Simulation summary

## tetragonal ordered KI0.5Br0.5 (P4/mmm)
DFT (PBE) results
mixing energy relative to KI and KBr in the Fm-3m structure: 16.10 meV/atom